First-principles data

Within r2SCAN+rVV10, the etch step (*Si)3Si• + COF2(g) → (*Si)3SiF + COF(g) (the dangling bond taking F from COF2) on Si(111):H (1 H per top Si) (periodic slab with a lateral area of 1.15 nm²) (remark: its k-points omit Γ, so the gap may be too wide) is found to have an E_LUMO − E_vac of the slab (after the step, any gaseous product desorbed) of -3.83 eV.
The reaction O-H* + TiF4 → O-TiF3* + HF (first ligand exchange) on α-cristobalite SiO2(101) slab with 4.9 single Si–OH groups per square nanometer of surface (periodic cell with a 1.63 nm² cross section) was studied in HSE06-D3(BJ)//r2SCAN+rVV10, where its vacuum-referenced LUMO level of the slab after the step and desorption of any gaseous product equals -3.45 eV.